First-principles data

Calculations on decane in P-1 with r²SCAN+rVV10 yield an average atomic basin volume of carbon from Bader analysis of 8.5 Å^3 and an average atomic basin volume of hydrogen from Bader analysis of 6.7 Å^3.

With r²SCAN, we obtain for Ca2Ir3InGa4 in P-4m2 an average atomic basin volume of calcium from Bader analysis of 13.5 Å^3, an average atomic basin volume of iridium from Bader analysis of 26.6 Å^3, an average atomic basin volume of indium from Bader analysis of 19.7 Å^3 and an average atomic basin volume of gallium from Bader analysis of 15.8 Å^3.

Calculations on K3Y2SbTe6 in C2/m with r²SCAN+rVV10 yield an average atomic basin volume of potassium from Bader analysis of 22.4 Å^3, an average atomic basin volume of yttrium from Bader analysis of 16.7 Å^3, an average atomic basin volume of antimony from Bader analysis of 24.9 Å^3 and an average atomic basin volume of tellurium from Bader analysis of 49.2 Å^3.

Calculations on CaCr2Al10 in P4/nmm with r²SCAN yield an average atomic basin volume of calcium from Bader analysis of 13.6 Å^3, an average atomic basin volume of chromium from Bader analysis of 17.6 Å^3 and an average atomic basin volume of aluminum from Bader analysis of 16.7 Å^3.

Calculations on Ta6Mo5Ga in Immm with r²SCAN yield an average atomic basin volume of tantalum from Bader analysis of 15.6 Å^3, an average atomic basin volume of molybdenum from Bader analysis of 17.9 Å^3 and an average atomic basin volume of gallium from Bader analysis of 16.4 Å^3.

With r²SCAN, we obtain for Sr3Ag4Al4 in I-43m an average atomic basin volume of strontium from Bader analysis of 21.4 Å^3, an average atomic basin volume of silver from Bader analysis of 35.3 Å^3 and an average atomic basin volume of aluminum from Bader analysis of 15.5 Å^3.

With r²SCAN, we obtain for alpha-ThSi2-type lanthanum digermanide an average atomic basin volume of lanthanum from Bader analysis of 23.6 Å^3 and an average atomic basin volume of germanium from Bader analysis of 24.4 Å^3.

With r²SCAN, we obtain for Y2Ir3Si in P63/mmc an average atomic basin volume of yttrium from Bader analysis of 13.8 Å^3, an average atomic basin volume of iridium from Bader analysis of 21.3 Å^3 and an average atomic basin volume of silicon from Bader analysis of 12.4 Å^3.

Calculations on C10H8N14O10 in P-1 with r²SCAN+rVV10 yield an average atomic basin volume of carbon from Bader analysis of 7.3 Å^3, an average atomic basin volume of hydrogen from Bader analysis of 3.4 Å^3, an average atomic basin volume of oxygen from Bader analysis of 15.1 Å^3 and an average atomic basin volume of nitrogen from Bader analysis of 11.9 Å^3.

With r²SCAN+rVV10, we obtain for Zn5Te4Se in P3m1 an average atomic basin volume of zinc from Bader analysis of 16.3 Å^3, an average atomic basin volume of tellurium from Bader analysis of 38.6 Å^3 and an average atomic basin volume of selenium from Bader analysis of 33.4 Å^3.

With r²SCAN+rVV10, we obtain for fülöppite Pb3Sb8S15 an average atomic basin volume of lead from Bader analysis of 25.1 Å^3, an average atomic basin volume of antimony from Bader analysis of 23.0 Å^3 and an average atomic basin volume of sulfur from Bader analysis of 27.7 Å^3.

With r²SCAN, we obtain for ordered Hf0.5Zr0.5Ni3 in P63/mmc an average atomic basin volume of hafnium from Bader analysis of 12.2 Å^3, an average atomic basin volume of zirconium from Bader analysis of 11.9 Å^3 and an average atomic basin volume of nickel from Bader analysis of 12.9 Å^3.

Calculations on YIrAl2 in Cmcm with r²SCAN yield an average atomic basin volume of yttrium from Bader analysis of 15.8 Å^3, an average atomic basin volume of iridium from Bader analysis of 37.2 Å^3 and an average atomic basin volume of aluminum from Bader analysis of 11.6 Å^3.

With r²SCAN+rVV10, we obtain for Co2PdTa4Se12 in C2/m an average atomic basin volume of cobalt from Bader analysis of 11.2 Å^3, an average atomic basin volume of palladium from Bader analysis of 18.6 Å^3, an average atomic basin volume of tantalum from Bader analysis of 13.0 Å^3 and an average atomic basin volume of selenium from Bader analysis of 26.1 Å^3.

With r²SCAN+rVV10, we obtain for ordered Sb2Se2.625S0.375 in P-1 an average atomic basin volume of antimony from Bader analysis of 23.9 Å^3, an average atomic basin volume of selenium from Bader analysis of 30.4 Å^3 and an average atomic basin volume of sulfur from Bader analysis of 27.4 Å^3.

Calculations on RbYVCl6 in P-31c with r²SCAN+U+rVV10 yield an average atomic basin volume of rubidium from Bader analysis of 28.6 Å^3, an average atomic basin volume of yttrium from Bader analysis of 13.9 Å^3, an average atomic basin volume of vanadium from Bader analysis of 11.4 Å^3 and an average atomic basin volume of chlorine from Bader analysis of 33.2 Å^3.

Calculations on CaSn in Cmcm with r²SCAN yield an average atomic basin volume of calcium from Bader analysis of 16.2 Å^3 and an average atomic basin volume of tin from Bader analysis of 44.4 Å^3.

With r²SCAN, we obtain for A15 Mo3Os in Pm-3n an average atomic basin volume of molybdenum from Bader analysis of 14.1 Å^3 and an average atomic basin volume of osmium from Bader analysis of 19.1 Å^3.

Calculations on Pu2Rh3Si in R-3m with r²SCAN yield an average atomic basin volume of plutonium from Bader analysis of 18.5 Å^3, an average atomic basin volume of rhodium from Bader analysis of 17.6 Å^3 and an average atomic basin volume of silicon from Bader analysis of 13.2 Å^3.

With r²SCAN, we obtain for HgIn2S4 in Fd-3m an average atomic basin volume of mercury from Bader analysis of 25.8 Å^3, an average atomic basin volume of indium from Bader analysis of 15.2 Å^3 and an average atomic basin volume of sulfur from Bader analysis of 26.9 Å^3.

Calculations on W3RuIr2 in P4/mmm with r²SCAN yield an average atomic basin volume of tungsten from Bader analysis of 13.5 Å^3, an average atomic basin volume of ruthenium from Bader analysis of 15.2 Å^3 and an average atomic basin volume of iridium from Bader analysis of 16.8 Å^3.

Calculations on TaPt12Al3 in P4/mmm with r²SCAN yield an average atomic basin volume of tantalum from Bader analysis of 11.4 Å^3, an average atomic basin volume of platinum from Bader analysis of 17.7 Å^3 and an average atomic basin volume of aluminum from Bader analysis of 5.4 Å^3.

Calculations on Rh3PtGa4 in I4/mmm with r²SCAN yield an average atomic basin volume of rhodium from Bader analysis of 16.3 Å^3, an average atomic basin volume of platinum from Bader analysis of 18.7 Å^3 and an average atomic basin volume of gallium from Bader analysis of 10.9 Å^3.

Calculations on SbCl3F6 in Cmce with r²SCAN+rVV10 yield an average atomic basin volume of antimony from Bader analysis of 8.2 Å^3, an average atomic basin volume of chlorine from Bader analysis of 22.6 Å^3 and an average atomic basin volume of fluorine from Bader analysis of 15.7 Å^3.

Calculations on BaNiAl in P213 with r²SCAN yield an average atomic basin volume of barium from Bader analysis of 28.8 Å^3, an average atomic basin volume of nickel from Bader analysis of 29.7 Å^3 and an average atomic basin volume of aluminum from Bader analysis of 17.7 Å^3.

Calculations on Ba4PtRe2O12 in C2/m with r²SCAN yield an average atomic basin volume of barium from Bader analysis of 22.2 Å^3, an average atomic basin volume of platinum from Bader analysis of 18.5 Å^3, an average atomic basin volume of rhenium from Bader analysis of 8.7 Å^3 and an average atomic basin volume of oxygen from Bader analysis of 12.9 Å^3.

Calculations on RbIF8 in P4/nmm with r²SCAN yield an average atomic basin volume of rubidium from Bader analysis of 25.3 Å^3, an average atomic basin volume of iodine from Bader analysis of 7.5 Å^3 and an average atomic basin volume of fluorine from Bader analysis of 13.8 Å^3.

Calculations on Ba2PdZn3 in Fmmm with r²SCAN yield an average atomic basin volume of barium from Bader analysis of 29.0 Å^3, an average atomic basin volume of palladium from Bader analysis of 30.3 Å^3 and an average atomic basin volume of zinc from Bader analysis of 25.3 Å^3.

With r²SCAN, we obtain for Zr2CP in P63/mmc an average atomic basin volume of zirconium from Bader analysis of 12.6 Å^3, an average atomic basin volume of carbon from Bader analysis of 15.7 Å^3 and an average atomic basin volume of phosphorus from Bader analysis of 22.4 Å^3.

Calculations on thorium dioxide in Pnma with r²SCAN yield an average atomic basin volume of thorium from Bader analysis of 16.8 Å^3 and an average atomic basin volume of oxygen from Bader analysis of 12.2 Å^3.

With r²SCAN, we obtain for Y6TeSe2S3 in C2/m an average atomic basin volume of yttrium from Bader analysis of 16.0 Å^3, an average atomic basin volume of tellurium from Bader analysis of 37.7 Å^3, an average atomic basin volume of selenium from Bader analysis of 32.6 Å^3 and an average atomic basin volume of sulfur from Bader analysis of 27.4 Å^3.

Calculations on Sr2Rh5Si4 in Fmmm with r²SCAN yield an average atomic basin volume of strontium from Bader analysis of 17.8 Å^3, an average atomic basin volume of rhodium from Bader analysis of 20.8 Å^3 and an average atomic basin volume of silicon from Bader analysis of 14.1 Å^3.